Calculated properties

1. hydroxylated (101) surface of α-cristobalite SiO2, 4.9 OH nm⁻², all single silanols, reaction O-Fe(C5H5)* + N2H4 → O-Fe(NHNH2)* + CpH (co-reactant's ligand exchange; following O-H* + FeCp2 → O-Fe(C5H5)* + CpH; the grafted Fe is bonded to one O and one OH of the surface), surface supercell of 1.63 nm²: transition-state theory on ωB97M-V//r2SCAN+rVV10 (remark: r2SCAN+rVV10 missed its lab check on barriers; a lower path may exist; the products lie above the transition state) log10 of the rate of crossing the barrier in s⁻¹ (from the gas at 1 Torr, per free site, 200 °C) -6.0, log10 of the rate of crossing the barrier in s⁻¹ (from the gas at 1 Torr, per free site, 300 °C) -4.8, log10 of the rate of crossing the barrier in s⁻¹ (from the gas at 1 Torr, per free site, 400 °C) -3.9, log10 of the rate constant of crossing the barrier in s⁻¹ (from the adsorbed state, 100 °C) -8.8, log10 of the rate constant of crossing the barrier in s⁻¹ (from the adsorbed state, 200 °C) -4.3, log10 of the rate constant of crossing the barrier in s⁻¹ (from the adsorbed state, 300 °C) -1.4
2. hydroxylated Al2O3(0001) of the α phase, with 15.3 bridging OH groups per nm², reaction O-Al(OMe)2* + H2O → O-Al(OH)(OMe)* + MeOH (co-reactant's ligand exchange; following O-H* + Al(OMe)3 → O-Al(OMe)2* + MeOH; the grafted Al is bonded to one O and two OH of the surface), simulation cell of area 1.37 nm²: transition-state theory on r2SCAN+rVV10 (remark: this method missed its lab check on barriers; the products lie above the transition state) log10 of the rate of crossing the barrier in s⁻¹ (from the gas at 1 Torr, per free site, 400 °C) 4.7, log10 of the rate constant of crossing the barrier in s⁻¹ (from the adsorbed state, 100 °C) 8.8, log10 of the rate constant of crossing the barrier in s⁻¹ (from the adsorbed state, 200 °C) 9.7, log10 of the rate constant of crossing the barrier in s⁻¹ (from the adsorbed state, 300 °C) 10.2, log10 of the rate constant of crossing the barrier in s⁻¹ (from the adsorbed state, 400 °C) 10.6
3. Ge(100)-(2×1), with one H on each dimer atom, etch step (*Ge)2(*GeH)Ge• + CF4(g) → (*Ge)2(*GeH)GeF + CF3(g) (the dangling bond taking F from CF4), 1.28 nm² cell: transition-state theory on HSE06-D3(BJ)//r2SCAN+rVV10 (remark: this method missed its lab check on barriers; semilocal DFT tends to lower or remove radicals' barriers) log10 of the rate of crossing the barrier in s⁻¹ (from the gas at 1 Torr, per free site, 25 °C) -23.9, log10 of the rate of crossing the barrier in s⁻¹ (from the gas at 1 Torr, per free site, 250 °C) -12.1, log10 of the rate of crossing the barrier in s⁻¹ (from the gas at 1 Torr, per free site, 600 °C) -5.5, log10 of the rate constant of crossing the barrier in s⁻¹ (from the adsorbed state, 25 °C) -16.1, log10 of the rate constant of crossing the barrier in s⁻¹ (from the adsorbed state, 250 °C) -3.5
4. (110) surface of diamond covered with hydrogen except at the reaction site, reaction C2H4(g) → C2H4* (addition to dangling bonds; one C atom bonds to the bare site) at a bare C atom, neighbouring C site occupied by H, cell area 1.07 nm²: transition-state theory on r2SCAN+rVV10 (remark: this method missed its lab check on barriers) log10 of the rate of crossing the barrier in s⁻¹ (from the gas at 1 Torr, per free site, 700 °C) -0.1, log10 of the rate of crossing the barrier in s⁻¹ (from the gas at 1 Torr, per free site, 900 °C) 0.3, log10 of the rate of crossing the barrier in s⁻¹ (from the gas at 1 Torr, per free site, 1100 °C) 0.6
5. bare AlN(0001) with a (2×2) Al adatom reconstruction, reaction Si2H6(g) → SiH3* + SiH3* (dissociative adsorption; SiH3 goes to the Al adatom and SiH3 to the Al rest atom) at an adatom and the nearest rest atom (bare Al and bare Al), simulation cell of area 1.00 nm²: transition-state theory on RPBE//r2SCAN+rVV10 (remark: r2SCAN+rVV10 missed its lab check on barriers; one fragment hasn't reached its own site; the saddle may be that of another motion) log10 of the rate of crossing the barrier in s⁻¹ (from the gas at 1 Torr, per free site, 1100 °C) 1.3, log10 of the rate of crossing the barrier in s⁻¹ (from the gas at 1 Torr, per free site, 1350 °C) 1.4, log10 of the rate of crossing the barrier in s⁻¹ (from the gas at 1 Torr, per free site, 1600 °C) 1.5
6. β-ZrF4(100) with one extra ZrF4 unit, ligand transfer F* + HBr → Br* + HF, which hands Br to the added Zr atom (originally bonded to 6 F), cell area 1.54 nm²: transition-state theory on r2SCAN+rVV10 (remark: this method missed its lab check on barriers; the products lie above the transition state) log10 of the rate of crossing the barrier in s⁻¹ (from the gas at 1 Torr, per free site, 150 °C) 3.9, log10 of the rate of crossing the barrier in s⁻¹ (from the gas at 1 Torr, per free site, 250 °C) 3.5, log10 of the rate of crossing the barrier in s⁻¹ (from the gas at 1 Torr, per free site, 350 °C) 3.3, log10 of the rate constant of crossing the barrier in s⁻¹ (from the adsorbed state, 150 °C) 9.0, log10 of the rate constant of crossing the barrier in s⁻¹ (from the adsorbed state, 250 °C) 9.7, log10 of the rate constant of crossing the barrier in s⁻¹ (from the adsorbed state, 350 °C) 10.2
7. clean GaAs(110), reaction NH3(g) → NH2* + H* (dissociative adsorption; NH2 goes to the Ga atom and H to the As atom) at two bonded surface atoms (bare Ga and bare As), 1.35 nm² cell: transition-state theory on HSE06-D3(BJ)//r2SCAN+rVV10 (remark: r2SCAN+rVV10 missed its lab check on barriers) log10 of the rate of crossing the barrier in s⁻¹ (from the gas at 1 Torr, per free site, 400 °C) -3.6, log10 of the rate of crossing the barrier in s⁻¹ (from the gas at 1 Torr, per free site, 550 °C) -2.5, log10 of the rate of crossing the barrier in s⁻¹ (from the gas at 1 Torr, per free site, 700 °C) -1.6, log10 of the rate constant of crossing the barrier in s⁻¹ (from the adsorbed state, 400 °C) -2.3, log10 of the rate constant of crossing the barrier in s⁻¹ (from the adsorbed state, 550 °C) 0.5, log10 of the rate constant of crossing the barrier in s⁻¹ (from the adsorbed state, 700 °C) 2.5
8. clean InP(110), etch step CH3F(g) → CH3 (on 1 P) + F (on 1 In) (CH3F breaking its C-F bond), cell area 1.47 nm²: transition-state theory on rev-vdW-DF2//r2SCAN+rVV10 (remark: not checked against measurements) log10 of the rate of crossing the barrier in s⁻¹ (from the gas at 1 Torr, per free site, 25 °C) -3.1, log10 of the rate of crossing the barrier in s⁻¹ (from the gas at 1 Torr, per free site, 250 °C) -1.0, log10 of the rate of crossing the barrier in s⁻¹ (from the gas at 1 Torr, per free site, 600 °C) 0.4, log10 of the rate constant of crossing the barrier in s⁻¹ (from the adsorbed state, 25 °C) 1.6, log10 of the rate constant of crossing the barrier in s⁻¹ (from the adsorbed state, 250 °C) 5.8, log10 of the rate constant of crossing the barrier in s⁻¹ (from the adsorbed state, 600 °C) 8.1
9. clean InAs(001)-(2×4)β2, reaction PH3(g) → PH2* + H* (dissociative adsorption) at the two atoms of one dimer (bare As and bare As), top-dimer site, 2.96 nm² simulation cell: transition-state theory on r2SCAN+rVV10 (remark: this method missed its lab check on barriers) log10 of the rate of crossing the barrier in s⁻¹ (from the gas at 1 Torr, per free site, 400 °C) -2.7, log10 of the rate of crossing the barrier in s⁻¹ (from the gas at 1 Torr, per free site, 550 °C) -1.5, log10 of the rate of crossing the barrier in s⁻¹ (from the gas at 1 Torr, per free site, 700 °C) -0.7, log10 of the rate constant of crossing the barrier in s⁻¹ (from the adsorbed state, 400 °C) 2.4, log10 of the rate constant of crossing the barrier in s⁻¹ (from the adsorbed state, 550 °C) 4.3, log10 of the rate constant of crossing the barrier in s⁻¹ (from the adsorbed state, 700 °C) 5.6
10. mono-Cl-terminated Si(100)-(2×1) (one Cl bonded to each dimer atom), etch step (*O)2(*SiCl)SiCl + Cl(g) → (*O)2SiCl2 + *SiCl• (Cl• breaking the Si-Si dimer bond; O inserted in two of its back bonds), cell area 1.18 nm²: transition-state theory on RPBE//r2SCAN+rVV10 (remark: r2SCAN+rVV10 missed its lab check on barriers; a lower path may exist; semilocal DFT tends to lower or remove radicals' barriers; without the halogen atom's spin-orbit coupling) log10 of the rate of crossing the barrier in s⁻¹ (from the gas at 1 Torr, per free site, 25 °C) -3.7, log10 of the rate of crossing the barrier in s⁻¹ (from the gas at 1 Torr, per free site, 250 °C) -0.3, log10 of the rate of crossing the barrier in s⁻¹ (from the gas at 1 Torr, per free site, 600 °C) 1.6
11. LaF3(0001) slab, ligand transfer F* + B(OCH3)3 → OCH3* + BF(OCH3)2, which hands OCH3 to a top La atom (originally bonded to 9 F), cell area 1.33 nm²: transition-state theory on r2SCAN+rVV10 (remark: this method missed its lab check on barriers; a higher saddle may lie on the way; a lower path may exist; the products lie above the transition state; the saddle covers only a later part of the step) log10 of the rate of crossing the barrier in s⁻¹ (from the gas at 1 Torr, per free site, 150 °C) -1.5, log10 of the rate of crossing the barrier in s⁻¹ (from the gas at 1 Torr, per free site, 250 °C) -1.4, log10 of the rate of crossing the barrier in s⁻¹ (from the gas at 1 Torr, per free site, 350 °C) -1.3, log10 of the rate constant of crossing the barrier in s⁻¹ (from the adsorbed state, 150 °C) -1.4, log10 of the rate constant of crossing the barrier in s⁻¹ (from the adsorbed state, 250 °C) 1.4, log10 of the rate constant of crossing the barrier in s⁻¹ (from the adsorbed state, 350 °C) 3.3
12. otherwise H-terminated 4H-SiC(11-20), reaction CH3Cl(g) → CH3* + Cl* (dissociative adsorption; CH3 goes to the C atom and Cl to the Si atom) at two bonded surface atoms (bare Si and bare C), simulation cell of area 1.07 nm²: transition-state theory on RPBE//r2SCAN+rVV10 (remark: r2SCAN+rVV10 missed its lab check on barriers) log10 of the rate of crossing the barrier in s⁻¹ (from the gas at 1 Torr, per free site, 1100 °C) 0.5, log10 of the rate of crossing the barrier in s⁻¹ (from the gas at 1 Torr, per free site, 1350 °C) 1.1, log10 of the rate of crossing the barrier in s⁻¹ (from the gas at 1 Torr, per free site, 1600 °C) 1.5
13. clean surface of amorphous HfO2, etch step NF3(g) → 2 F (each on 1 Hf) + NF (on 1 O), with the surface's Hf-O parted (NF3 breaking its N-F bond), cell area 1.19 nm²: transition-state theory on ωB97M-V//r2SCAN+rVV10 (remark: not checked against measurements; one patch of a glass that a learned potential made) log10 of the rate of crossing the barrier in s⁻¹ (from the gas at 1 Torr, per free site, 250 °C) 3.5, log10 of the rate of crossing the barrier in s⁻¹ (from the gas at 1 Torr, per free site, 600 °C) 2.9, log10 of the rate constant of crossing the barrier in s⁻¹ (from the adsorbed state, 25 °C) 7.3, log10 of the rate constant of crossing the barrier in s⁻¹ (from the adsorbed state, 250 °C) 9.6, log10 of the rate constant of crossing the barrier in s⁻¹ (from the adsorbed state, 600 °C) 10.8
14. clean Ge(001)-2x1, reaction SiH2Cl2(g) → SiHCl2* + H* (dissociative adsorption; SiHCl2 goes to the B atom and H to the Ge atom) at the two atoms of one dimer (bare Ge and bare B), surface supercell of 2.56 nm²: transition-state theory on r2SCAN+rVV10 (remark: this method missed its lab check on barriers; a higher saddle may lie on the way; one fragment hasn't reached its own site; the saddle covers only a later part of the step) log10 of the rate of crossing the barrier in s⁻¹ (from the gas at 1 Torr, per free site, 400 °C) 4.3, log10 of the rate of crossing the barrier in s⁻¹ (from the gas at 1 Torr, per free site, 500 °C) 4.0, log10 of the rate constant of crossing the barrier in s⁻¹ (from the start of the path, 300 °C) 9.9, log10 of the rate constant of crossing the barrier in s⁻¹ (from the start of the path, 400 °C) 10.4, log10 of the rate constant of crossing the barrier in s⁻¹ (from the start of the path, 500 °C) 10.7
15. hydroxylated cubic bixbyite In2O3(111) with 3.4 bridging OH groups per nm², reaction O-H* + SnBr4 → O-SnBr3* + HBr (first ligand exchange), surface supercell of 1.78 nm²: transition-state theory on rev-vdW-DF2//r2SCAN+rVV10 (remark: r2SCAN+rVV10 missed its lab check on barriers; a lower path may exist; the products lie above the transition state; the saddle may be that of another motion) log10 of the rate of crossing the barrier in s⁻¹ (from the gas at 1 Torr, per free site, 300 °C) 2.2, log10 of the rate of crossing the barrier in s⁻¹ (from the gas at 1 Torr, per free site, 400 °C) 2.0, log10 of the rate constant of crossing the barrier in s⁻¹ (from an intermediate, 100 °C) -7.6, log10 of the rate constant of crossing the barrier in s⁻¹ (from an intermediate, 200 °C) -3.2, log10 of the rate constant of crossing the barrier in s⁻¹ (from an intermediate, 300 °C) -0.3, log10 of the rate constant of crossing the barrier in s⁻¹ (from an intermediate, 400 °C) 1.8
16. clean GaN(10-10), reaction N2H4(g) → NH2* + NH2* (dissociative adsorption; NH2 goes to the Ga atom and NH2 to the N atom) at two bonded surface atoms (bare Ga and bare N), 1.32 nm² cell: transition-state theory on rev-vdW-DF2//r2SCAN+rVV10 (remark: r2SCAN+rVV10 missed its lab check on barriers; its electronic state is in doubt) log10 of the rate of crossing the barrier in s⁻¹ (from the gas at 1 Torr, per free site, 700 °C) -1.4, log10 of the rate of crossing the barrier in s⁻¹ (from the gas at 1 Torr, per free site, 900 °C) -0.5, log10 of the rate of crossing the barrier in s⁻¹ (from the gas at 1 Torr, per free site, 1100 °C) 0.3, log10 of the rate constant of crossing the barrier in s⁻¹ (from the adsorbed state, 700 °C) 0.9, log10 of the rate constant of crossing the barrier in s⁻¹ (from the adsorbed state, 900 °C) 3.5, log10 of the rate constant of crossing the barrier in s⁻¹ (from the adsorbed state, 1100 °C) 5.4